{"formula": "cubic barium zirconate", "sg": "Pm3̄m", "case": "under uniaxial strain of -0.8% in the [110] direction", "xc": "GGA-PBEsol", "electron effective mass [electron masses]": 0.47}
{"formula": "Sc2TaNbO8", "sg": "P2", "xc": "r2SCAN meta-GGA", "electron effective mass [electron masses]": 2.03}
{"formula": "InAl₅Sb₆", "sg": "Pmm2", "xc": "GGA-PBEsol", "remark": "doubtful", "electron effective mass [electron masses]": 0.15}
{"formula": "Ga₂AlAs₃", "sg": "P3m1", "case": "+1.2% (0001) biaxial strain", "xc": "PW91", "electron effective mass [electron masses]": 0.05}